First-principles data

crystal; space group; case; functional; remark; electron band mass [m₀]
cubic KNaZn2F6; Fm-3m; -; DFT (PBE); -; 0.45
monoclinic HfSn2S6; C2/m; -; PBE+D3(BJ); doubtful; 0.68
monoclinic In2AlGa5As8; Cm; -; r2SCAN meta-GGA; -; 0.05
NaLiCu2TiSe4; P-42m; -; DFT (PBE); -; 1.39
orthorhombic Ge4SSe3; Pmc21; -; rev-vdW-DF2; -; 0.23
brucite MgH2O2; P-3m1; -; rev-vdW-DF2; -; 0.44
ZrPtS2Se2; Pm; -; r²SCAN+D3(BJ); -; 0.39
Sb2S3; R-3m; sheet, 2 layers; PBE+D3; -; 0.16
monoclinic SnGeS4; P2/m; -; DFT-LDA; -; 0.44
orthorhombic TiV2WO10; Pmn21; -; r²SCAN+rVV10; doubtful; 1.61
monoclinic Ga3Al3Sb5P; Cm; -; PBE+D3(BJ); -; 0.20
cubic SrF2; -; -; LDA (VWN); -; 0.50
monoclinic Th2SeS5; Pm; -; rVV10; doubtful; 0.52
monoclinic Pb12S10TeSe; C2/m; -; DFT (PBE); -; 0.16
rhombohedral ScLaBiFeO6; R3; -; r²SCAN+rVV10; "not the ground state; doubtful"; 2.71
BaSrTe2O6; Pm; -; DFT-LDA; -; 1.49
monoclinic SnPtS2Se2; C2/m; -; rev-vdW-DF2; doubtful: the gap is so narrow that the bands may be inverted; 0.43
monoclinic WMoO4; Cm; nanosheet, thickness 1 layer; PBE+D3(BJ); -; 0.43
Ag2TaNbO6; C2; -; DFT (PBE); -; 0.74
triclinic Ag2AlInCl8; P-1; -; r2SCAN meta-GGA; -; 0.61
monoclinic Al2InGaN4; Cm; -; r2SCAN meta-GGA; -; 0.22
Li2CuAuO2; Fmmm; -; DFT (PBEsol); -; 0.44
trigonal ScAgP2S6; P-31c; nanosheet, thickness 1 layer; r²SCAN+D3(BJ); doubtful; 6.36
orthorhombic Cd3ZnTe2Se2; Amm2; -; r2SCAN meta-GGA; -; 0.10